Computed values

At the RPBE-D3(0) on r2SCAN+rVV10 geometries level, a single carbon atom on a suspended single-layer 1H-WS2 membrane with one sulfur atom missing from its upper side (remark: barely checked against measurements) shows an E_b (most stable site, vs. free atom, positive when bound) of 6.84 eV. At the r²SCAN level, interstitial H in amorphous In-Ga-Zn oxide (In:Ga:Zn = 3:2:1) (charge -1, with H bonded to Zn at 1.64 Å, In at 1.86 Å, and 2.56 Å from the nearest O) (remark: a learned potential made the glass; this method's wavenumbers just missed their lab check) shows a wavenumber of the stiffest harmonic H mode of 1800 cm⁻¹ and a net charge on H by Bader partitioning of -0.44 e. At the PBE0-D3(BJ)//ωB97X-D3(BJ) level, the gas-phase conversion of TaI5 to Ta(SiHCl2)I4 via silylation by SiH2Cl2 with release of HI (remark: not checked against measurements) shows an activation enthalpy at 298 K relative to the separated reactants on the singlet surface of 86.2 kJ mol⁻¹. At the ωB97M-V/SMD//B3LYP-D4 with no outer waters level, the aqueous speciation reaction [Ru(OH)4(H2O)2] + HF = [RuF(OH)3(H2O)2] + H2O (remark: not checked against measurements, and ωB97M-V/SMD's mean absolute error on binding constants is 8.1 log units) shows a common logarithm of the reaction equilibrium constant at 25 °C of 7.7 and a standard Gibbs free energy of reaction at 25 °C of -44.0 kJ mol⁻¹. According to HISS, interstitial O in amorphous In-Ga-Zn-O with an In:Ga:Zn atomic ratio of 10:1:1 (at a site where it rests at charge 0 as a peroxide ion, with O bonded to Ga at 1.86 Å, In at 2.40 Å, and O bonded to Zn at 2.19 Å, In at 2.20 Å, In at 2.22 Å) (remark: a learned potential made the glass; not checked against measurements, and a related check on crystals missed; a single hole may be bound too weakly; one site in one model) has a (-1/0) charge transition level below the CBM of 1.55 eV, a (-2/-1) charge transition level below the CBM of 1.13 eV, a (-1/0) charge transition level above the VBM of 1.62 eV and a (-2/-1) charge transition level above the VBM of 2.03 eV. According to r2SCAN+rVV10, tetragonal P42/nmc HfO2 with Sc and W substituting 6.25% and 3.12% of the cations, respectively (stress-free, one quasi-random Hf29Sc2WO64 cell) (remark: this method missed its lab check; linear only in small fields; functionals disagree widely) has an ε_r^S (static, mean) of 65.1, a smallest principal component of the clamped static dielectric tensor of 18.3, a middle principal static relative permittivity at fixed strain of 78.0 and a largest principal static ε_r at constant strain of 98.8. According to PBEsol on r2SCAN+rVV10 geometries, Si in place of Al at the 180° domain wall on (10-10) in wurtzite AlN (the zigzag inversion boundary IDB*, at -2% biaxial strain across the polar axis, charge +1, one defect per 92 Å² of wall) (remark: not checked against measurements; uncorrected for its images' field, which can attract the wall) has an E_bind (defect–wall, positive when attractive) of 0.108 eV and an abs(ΔE) between the two domains of 0.000 eV. At the HISS level, Hf_In with added H near the a-HfO2/a-In2O3 interface (3.0 Å into the amorphous In2O3 from interface 1) (remark: one site in one model; not checked against measurements) shows an energy gain on capture of a free H atom (positive if bound) without change of the charge state +2 of 5.24 eV and a binding energy E_b referenced to an isolated H atom, positive for a bound state, for the Fermi level at the conduction band minimum of amorphous In2O3 of 3.40 eV. According to PBE0-D3(BJ), gaseous AsCl2(OEt) has an As-L bond length (L bound through Cl) of 2.194 angstrom, an As-L bond length (L bound through O) of 1.741 angstrom, an IAO atomic charge at the As centre of 0.98 e and a Bader charge of the central As atom of 1.55 e. At the scalar-relativistic Hartree-Fock level, a free pair of neutral ruthenium and xenon atoms (lowest electronic state found, relative to the separate atoms) (remark: not checked against measurements) shows an interaction energy at a separation of 0.35 Å of 8940.3 eV, an interaction energy at a separation of 0.4 Å of 6180.4 eV, an interaction energy at a separation of 0.45 Å of 4472.3 eV, an interaction energy at a separation of 0.5 Å of 3331.8 eV, an interaction energy at a separation of 0.6 Å of 1908.6 eV and an interaction energy at a separation of 0.7 Å of 1108.6 eV. At the r²SCAN level, Mo (bcc) sigma-5 (310)[001] symmetric tilt boundary containing Re (substituting for Mo 2.1 Å from the boundary plane, one solute atom per 0.78 nm²) (remark: this method missed its lab check) shows a segregation energy from substitutional solution in bulk molybdenum (negative when the solute is bound) of -0.13 eV. According to PBEsol ΔSCF on r2SCAN+rVV10 geometries, a surface Ti atom (bonded to 5 N, and to N of the adsorbate; 0.1 Å below the adsorbate-free surface's top heavy atom; one of 2 alike) beside intact adsorbed N2H4 on bare TiN(100) surface (coverage 0.86 per nm²) (remark: its lab check passed, but had no case like this; the hole is probably overscreened in this small cell) has a Ti 2p3/2 relative binding energy (substrate line set to zero) of 0.10 eV. According to HSE, H in an interstitial position (H_i) in zircon-type hafnium(IV) silicate (net spin 1 μB at charge 0 and 0 μB at charge -1) (remark: one charge is never the lowest (negative U); one vibration describes it poorly; such barriers missed their lab check, and real ones can be far lower) has a classical electron capture barrier at charge 0 from the configuration coordinate diagram of 0.19 eV, a Marcus barrier for electron capture in charge state 0 of 0.28 eV, a ΔE_b for hole capture, q = -1 (classical, from potential energy curves along the configuration coordinate) of 0.56 eV and a ΔE_b for h⁺ capture (Marcus), initial charge state -1 of 0.14 eV. According to scalar-relativistic CCSD(T), an isolated pair of neutral Nb atoms (lowest electronic state found, head-on collision, by centre-of-mass energy) (remark: not checked against measurements) has a classical turning point at 1000 eV of 0.661 angstrom. At the r²SCAN level, InP:Mg (F-43m, N_Mg = 6.1×10²⁰ cm⁻³, 3.12% of In sites) (periodic array of neutral dopants, at the undoped r2SCAN+rVV10 lattice, no spin-orbit coupling) (remark: not checked against measurements) shows a Fermi-surface band velocity as a fraction of the undoped band's, corrected for folding by the dopant superlattice of 0.97, a Fermi-surface spectral weight of the unfolded band of 98 %, a Mg-derived fraction of the band at the Fermi level E_F of 0.3 % and a Fermi-surface band character from the original atom on the dopant site, before substitution of 0.8 %. At the HSE06-D3//r2SCAN+rVV10 level, HCl adsorbed on Si(100)-(2×1), with one NH2 and one H on each dimer, and every NH2 on the same side of the row (coverage 0.85 per nm², reacted: split into Cl (unbound) and H (on N), 1 Cl-H bond opened) (remark: not checked against measurements; other products may be lower) shows a reactive adsorption energy from the gas (negative if exothermic) of -0.97 eV. At the HSE06 ΔSCF on r2SCAN+rVV10 geometries level, a Si atom (in C2H8NSi; bonded to 2 H and N, and to O of the surface) of the adsorbed product of the step O-SiH(NMe2)2* → O-SiH2(NMe2)* + MeN=CH2 (earlier: SiH(NMe2)3 binds at O-H and loses NMe2 as HNMe2) on α-cristobalite SiO2(101) with 4.9 single silanols per nm² (coverage 0.61 per nm²) (remark: not checked against measurements; the product may have lower forms) shows a core-level Si 2p3/2 binding-energy shift (relative to Si bonded to H and 3 N in gaseous SiH(NMe2)3) of 1.39 eV. According to RPBE//rev-vdW-DF2, Al(N(CH3)2)2I adsorbed on Al-terminated Al3Ta(110) (remark: the same calculation in rev-vdW-DF2 missed its lab check on binding energies) has a ΔG_ads (harmonic approximation, 200 °C, 10 Pa) of 0.06 eV, a ΔG_ads (harmonic approximation, 300 °C, 10 Pa) of 0.38 eV and a ΔG_ads (harmonic approximation, 400 °C, 10 Pa) of 0.71 eV. According to scalar-relativistic MP2, a free pair of neutral cadmium and tellurium atoms (lowest electronic state found, head-on collision, by centre-of-mass energy) (remark: not checked against measurements; less sure, as one determinant describes the pair poorly) has a classical turning point at 300 eV of 0.990 angstrom and a classical turning point at 1000 eV of 0.728 angstrom. According to RPBE + defect scattering theory, Ir on Al's site in Al3Sc in Pm-3m (remark: not checked against measurements) has a specific residual resistivity (dilute limit) of 21.3 μΩ cm per at.%. At the RPBE on rescaled rev-vdW-DF2 geometries level, one Ga-for-Si substitution 3.0 Å deep in NiSi2(111) with Si termination (remark: the same calculation in rev-vdW-DF2 missed its lab check on pure metals) shows a substitution energy E_sub with GaH3 gas minus 3/2 H2 as the Ga reservoir and solid Si as the Si reservoir of -1.35 eV and an energy of the impurity at this site relative to the same kind of site 4.6 Å deep (negative means more stable here) of -0.01 eV. According to r2SCAN on HSE06 geometries, the C–O complex (C_N–O_i) in beta-trisilicon tetranitride (charge 0, spin 1/2, on the N site with 3 Si at a mean 1.74 Å, about Cs symmetry, nucleus: N with 3 Si at 1.73 to 1.75 Å, 3.38 Å from the atom with the most spin, mean of 2 alike) has a ¹⁴N NQCC of -2.32 MHz and a Voronoi spin population of the atom of 0.019 electrons. According to DD-RSH-CAM, P on Mg's site in rutile MgF2 in P42/mnm has a r_min(P–F), charge state q = +3 of 1.58 angstrom, an off-centre displacement of the P atom at charge +3 of 0.00 angstrom, a r_min(P–F), charge state q = +1 of 1.60 angstrom, an off-centre displacement of the P atom at charge +1 of 0.03 angstrom, a r_min(P–F), charge state q = 0 of 1.95 angstrom and an off-centre displacement of the P atom at charge 0 of 0.01 angstrom. At the r2SCAN with a full core hole level, an O atom (neighbours Zn at 1.93 Å (which has 2 O), Zn at 2.05 Å (4 O), In at 2.14 Å (5 O), In at 2.15 Å (5 O); 3.14 Å from the defect) at an O vacancy (charge 0; the missing O was bonded to 1 In and 3 Zn; nearest metals Zn at 1.5 Å, Zn at 1.7 Å, Zn at 1.8 Å, In at 2.3 Å and Zn at 3.3 Å) in amorphous In-Ga-Zn oxide (In:Ga:Zn = 1:1:4) (1 eV broadening, energy scale calibrated to ZnO's measured peak) (remark: not checked against measurements; a learned potential made the glass) shows an oxygen K-edge photoabsorption cross section at peak 1 of 3 of 0.80 Mb, a cross section at the 2nd of 3 maxima in the O K-edge NEXAFS of 0.86 Mb and an O K-edge XAS peak height (absolute cross section, 3rd of 3 peaks) of 0.43 Mb. According to RPBE on r2SCAN+rVV10 geometries, one Rh atom on free-standing monolayer 1H-MoTe2 with O in place of one Te of the upper face (remark: not checked against measurements; a trap on the path costs more to leave; from below, a trap on the path costs more to leave) has an E_b(top→bottom) through the sheet, referenced to the landing site of 0.40 eV and a bottom-to-top penetration barrier (E_b) from the as-landed adsorbed state of 0.70 eV. At the transition-state theory on rev-vdW-DF2//r2SCAN+rVV10 level, the reaction [C4H8O]H* + MoO2Cl2 → [C4H8O]MoO2Cl* + HCl at a full inhibitor layer of butanal (bound by butanal + H* → C4H9O*; 3.0 per nm²) on hydroxylated m-ZrO2(-111) with 4.5 bridging OH/nm² (1.33 nm² cell, gas at 10 Pa) (remark: not checked against measurements; with estimated vibrations) shows a log10 of the net rate per site in s⁻¹ at 250 °C, for this reaction in the absence of competing ones of 4.2, a log10 of the net rate per site in s⁻¹ at 400 °C, for this reaction in the absence of competing ones of 4.1 and a log10 of the net rate per site in s⁻¹ at 550 °C, for this reaction in the absence of competing ones of 3.5. According to RPBE//rev-vdW-DF2, the CH3C(CH)CH2 adsorbate on W(110) (remark: the same calculation in rev-vdW-DF2 missed its lab check) has a ΔE_form (ref. CH4(g) and H2(g)) of 3.16 eV. According to GGA-PBEsol, the S–O complex (S_Ge–O_i) in germanium (at the measured lattice, charge 0, C1 symmetry, local vibrational mode: the 3rd highest of 4, mainly a stretch of Ge-S) has a harmonic wavenumber for a supercell of 64 lattice sites with single-k-point sampling of 333 cm⁻¹. At the PBE0-D3(BJ)/SMD//B3LYP-D4 level, the aqueous cleavage of the Ge-O bond of Ge(OH)3-OSiH3 (a cluster model of SiGe's oxide) by H2O2 (keeping its O-O bond) (3 further explicit waters, etchant at 1 mol/L, associative path) (remark: this method missed its lab check; the change with temperature is unreliable) shows a log10 of the Eyring rate constant per bond (s⁻¹) at 80 °C and 1 M etchant of 0.7. According to r²SCAN, N-doped Si3Ge (P-4m2, 2.08% of Si sites substituted, 7.5×10²⁰ cm⁻³) (ordered alloy, periodic array of neutral dopants, site beside 4 Si, at the undoped r2SCAN lattice, site symmetry m, no spin-orbit coupling) (remark: not checked against measurements; one dopant per cell can't show mixed charge states) has a number of mobile carriers per dopant in the bands of the host of 0.00. According to rev-vdW-DF2//r2SCAN+rVV10, the reaction OH* + aniline → NHPh* + H2O on amorphous Si2N2O with 1.7 NH2, 3.4 OH and 3.4 NH per nm² (1.18 nm² cell) (remark: not checked against measurements; its edge-sharing tetrahedra may be unusually reactive; one patch of a glass that a learned potential made; the slab has a lower form) has a reaction energy from the separated reactants to the adsorbed products of -0.32 eV, a net reaction energy with reactants and products at infinite separation of 0.13 eV and an energy cost of desorbing the volatile by-product of 0.46 eV. According to a collision-limit estimate on ωB97M(2)//PBE0-D3(BJ), the gas-phase reaction AlCl2(OtBu) → AlCl(OtBu) + Cl (remark: not checked against measurements) has a log10 k_∞ (s⁻¹), upper bound, 200 °C of -36.6, a log10 k_∞ (s⁻¹), upper bound, 300 °C of -27.2 and a log10 k_∞ (s⁻¹), upper bound, 400 °C of -20.7.